First-principles data

crystal; space group; functional; magnetic moment [μB per atom]
FeMo2B; Cmcm; r2SCAN; 0.00
Mn2Mg8Ge5; I4/m; r2SCAN+rVV10; 0.00
LuCoSi3; Cmmm; r2SCAN; 0.00
CrAl2NiO6; P1; r2SCAN+U; 0.00
Be2Ni; Fd-3m; r2SCAN; 0.00
FeLu2C4; Ibam; r2SCAN; 0.00
Th2AsON; I-4m2; HSE06; 0.00
InBa3O3N; R3m; r2SCAN+rVV10; 0.00
AuCu2CsSe2; C2/m; PBE; 0.00
V2Ti3Sb3; P63/mcm; PBEsol; 0.00
Li2Y2CdTe5; R3m; HSE06; 0.00
Mn2Co2ZnS5; P3m1; r2SCAN+rVV10; 0.00